Calculated properties

crystal & symmetry & system & functional & remark & result \\
\hline
prereaction adduct in the vapor-phase silylation RhCl(PF₃)₂ + SiH₄ → Rh(SiH₃)(PF₃)₂ + HCl & - & singlet & r²SCAN-D4//ωB97X-D3(BJ) & not checked against measurements & 298 K enthalpy referenced to the isolated reactants -83.5 kJ mol⁻¹ \\
β-Si$_3$N$_4$(0001) with 6.0 NH$_2$/nm² and 6.0 NH/nm² & - & band of the antisymmetric N-H stretch of hydrogen-bonded NH2 bonded to two Si (one mode per cell) at the reacting site after the step N-MoCl4* + NH3 → N-MoCl3(NH2)* + HCl (earlier: MoCl5 binds at N-H and loses Cl as HCl; one surface proton had also moved), 1.5 nm² surface cell & r²SCAN+rVV10 & not checked against measurements; the product may have lower forms & integrated IR absorption intensity per cell, polarised along the surface normal 0.4 km/mol \\
SiMe3(NMe2) adsorbed on a free monolayer of WS2 & - & undissociated, 0.72 molecules/nm² & r²SCAN+rVV10 & - & shortest nonbonded H···S distance between adsorbate H and surface S 2.88 Å; largest-magnitude change in Si-N bond length on adsorption (signed) 0.012 Å \\
bare TiN(100) & - & reaction Ru(dmbd)(CO)3 → Ru(CO)3* + dmbd* (Ru(dmbd)(CO)3 = tricarbonyl(2,3-dimethylbutadiene)ruthenium) at a full inhibitor layer of pyridine (bound by pyridine → C5H4N* + ½ H2; 4.5 per nm²), 1.78 nm² cell, gas at 10 Pa & transition-state theory on r²SCAN+rVV10 & not checked against measurements; from a constrained structure, not a true saddle; with estimated vibrations & log10 of the reaction probability per surface collision at 250 °C -59.6 \\
gamma-InSe & R3m, No. 160 & $\mathrm{N_{i}}$ defect & HSE06 hybrid DFT & a lower state may be missing; this method missed its lab check & lowest stable charge state q -1 e \\
RhSi & Pnma, No. 62 & freestanding 1.06-nm-diameter nanowire oriented along the [010] direction, 20 atoms per unit cell, composition Rh$_{10}$Si$_{10}$ & r2SCAN meta-GGA & partly reconstructed from the ideal cut; another spin state competes & Fermi-level DOS per atom 0.631 states/(eV atom) \\
gas-phase dissociative ionization e⁻ + InF3(SMe2) → InF2(SMe2)⁺ + F + 2 e⁻ & - & - & B2GP-PLYP-D3(BJ)//ωB97X-D3(BJ) & not checked against measurements & thermochemical threshold at 0 K 11.93 eV \\
gas-phase reaction AlH2(hfac) → AlH2 + hfac & - & hfac: hexafluoroacetylacetonate & PBE0-D3(BJ) & not checked against measurements & ΔH_298K of reaction 560.0 kJ mol⁻¹; reaction entropy at 298 K and 1 bar 199 J/(mol K) \\
amorphous phase of In-Ga-Zn-O with 2:1:1 cation stoichiometry & - & O atom (neighbours Ga at 1.82 Å (which has 4 O), In at 2.23 Å (6 O), In at 2.24 Å (5 O), Zn at 2.44 Å (5 O)), no defects, quench #2, broadening = 1 eV, energy calibrated to expt. ZnO peak & r²SCAN with a full core hole & not checked against measurements; a learned potential made the glass & oxygen K-edge photoabsorption cross section at peak 1 of 2 1.10 Mb; cross section at the 2nd of 2 maxima in the O K-edge NEXAFS 0.71 Mb \\
amorphous phase of In-Ga-Zn-O with 2:1:2 cation stoichiometry & - & In atom (bonded to 5 O; 3.85 Å from the defect) at an O vacancy (charge +2; the missing O was bonded to 2 In, 1 Ga and 1 Zn; nearest metals Zn at 1.9 Å, Ga at 2.0 Å, In at 2.4 Å, In at 2.6 Å and Ga at 3.3 Å) & r2SCAN meta-GGA & such values missed their lab check, which had only other elements; a learned potential made the glass; the sign means little, as η is near 1 & ¹¹⁵In C_Q -145 MHz; electric field gradient asymmetry parameter 0.97 \\
reaction Ni(CH2CHCH2)(Cp)* → Ni(cyclo[CCHCHCHCH])(CH2CHCH2)* + H* on Al/Ni-terminated NiAl(110) precovered with 3.2 I per nm² & - & supercell area of 0.94 nm² & rev-vdW-DF2 & - & carbon-hydrogen distance in the activated complex (bond being broken) 1.59 Å; modulus of the imaginary harmonic frequency of the transition structure on a rigid slab 953 1/cm; q$_{ads}$(TS), net Bader charge -0.33 e; change in forward activation energy on including zero-point energy -0.18 eV \\
single Cu adatom at an Bi-substituted B-type step of Cu(111), with every second edge atom replaced by Bi & - & - & r²SCAN+rVV10 & this method missed its lab check on metal adatoms; the adatom is metastable, as it's lower once it enters or rearranges the surface; the adatom is partly embedded, or the surface buckles under it; the added element's arrangement is assumed & atomic adsorption energy at the ascending step edge, relative to the free atom (negative if bound) -3.666 eV \\
Rh$_2$Ta & Pnma, No. 62 & relaxed using the r2SCAN functional, b the shortest axis and c the longest & LAK & - & Fermi velocity averaged over the Fermi surface 3.46 ×10⁵ m/s \\
Ge–Si bond cleavage in GeHF$_2$-SiH$_3$ (a cluster model of SiGe) by F⁻ in aqueous solution & - & 1 M etchant, 3 more waters treated explicitly, associative channel & PBE0-D3(BJ)/SMD//B3LYP-D4 & this method missed its lab check & G$_{rel}$ of the 4th TS (2 hydrogen transfers, 25 °C, zero at separated reactants) 128.3 kJ mol⁻¹; G(product complex) − G(separated reactants) at 25 °C -9.4 kJ mol⁻¹ \\
amorphous In-Ga-Zn oxide (In:Ga:Zn = 3:1:2) & - & In atom (bonded to 5 O; 3.65 Å from the defect) at interstitial H (charge -1; as a hydroxyl; nearest metals Ga at 2.4 Å, In at 2.6 Å, In at 2.7 Å, Zn at 3.3 Å and In at 3.6 Å) & LAK on r²SCAN geometries & such values missed their lab check, which had only other elements; a learned potential made the glass; it may ionize in a larger cell; metals trap two of the electrons, and in HSE06 such forms are almost never as stable as charge +1 & ¹¹⁵In C_Q 179 MHz \\
the gas-phase dissociation RuH2F → RuH2 + F & - & - & PBE0-D3(BJ)//ωB97X-D3(BJ) & not checked against measurements; a species has a lower, rearranged form & BDE at 0 K 4.06 eV \\
Mo(110) with half a monolayer of O adsorbed at three-fold hollows in a (2×1) pattern & - & Hf atom (bonded to 3 N and 5 C, and to 2 O of the surface) of intact adsorbed HfCp(NMe2)3, 0.89 nm⁻² coverage & RPBE ΔSCF on r²SCAN+rVV10 geometries & not checked against measurements; at best metastable, as a reacted form is lower; less sure for a transition metal in a compound & core-level Hf 4f7/2 binding-energy shift (relative to Hf bonded to 3 N and 5 C in gaseous HfCp(NMe2)3, after adding the adsorbate-free surface's work function) 0.88 eV \\
HCO adsorbed on Rh(111) precovered with 9.9 CO per nm² & - & 1.01 nm² cell & rev-vdW-DF2 & - & Bader net charge Q$_{ads}$ -0.25 e; work function shift upon adsorption -0.20 eV; ω$_{max}$ of the adsorbate (harmonic) 2897 1/cm \\
gaseous SI & - & - & ωB97M-V//PBE0-D3(BJ) & spin-orbit coupling is treated only roughly & ground-state spin multiplicity (2S+1) 2 \\
NH$_3$-mediated Si–O bond hydrolysis in Si(OH)$_3$–OSi(OH)$_3$ (SiO$_2$ cluster model) in water & - & 1 M etchant, 3 more waters treated explicitly, associative channel & ωB97M-V/SMD//B3LYP-D4 & this method missed its lab check & gas-phase electronic contribution to ΔG‡ at 25 °C -49.1 kJ mol⁻¹; continuum solvation correction ΔΔG_solv to the free-energy barrier at 25 °C 19.1 kJ mol⁻¹; zero-point energy contribution to the Gibbs free energy of activation at 25 °C 20.5 kJ mol⁻¹; ΔH$_{therm}$ contribution to ΔG‡(25 °C) -6.7 kJ mol⁻¹; entropic component of the activation free energy (−TΔS, 25 °C) 70.2 kJ mol⁻¹ \\
surface reaction cyclo[CH$_2$CH$_2$CHCHCH](ads) → CpH(ads) + H(ads) on Hf/N-terminated HfN(100) & - & - & optB88-vdW//rev-vdW-DF2 & the same calculation in rev-vdW-DF2 missed its lab check; the program warned about an electronic state & energy barrier for the surface reaction from the adsorbed initial state 1.12 eV \\
bond cleavage in Ta(NH$_3$)Cl$_3$* yielding Ta(NH$_3$)Cl$_2$* + Cl* on ε-TaN(10$\bar{1}$1) terminated by N atoms & - & - & rev-vdW-DF2 & - & tantalum-chlorine distance in the activated complex (bond being broken) 3.07 Å; modulus of the imaginary harmonic frequency of the transition structure on a rigid slab 42 1/cm; q$_{ads}$(TS), net Bader charge -0.05 e; change in forward activation energy on including zero-point energy 0.00 eV \\
gas-phase dissociative ionization e⁻ + InCl(OEt) → In(OEt) + Cl⁺ + 2 e⁻ & - & - & ωB97M-V//ωB97X-D3(BJ) & not checked against measurements & thermochemical threshold at 0 K 15.03 eV \\
an isolated pair of neutral In and Sb atoms & - & lowest electronic state found, positive if the Sb end is positive & scalar-relativistic r²SCAN & - & permanent dipole moment (PDM) at R = 0.8 Å 0.27 D; permanent dipole moment (PDM) at R = 0.9 Å -0.01 D; permanent dipole moment (PDM) at R = 1 Å 0.56 D; permanent dipole moment (PDM) at R = 1.1 Å 0.28 D; permanent dipole moment (PDM) at R = 1.2 Å -0.11 D; permanent dipole moment (PDM) at R = 1.3 Å -0.46 D \\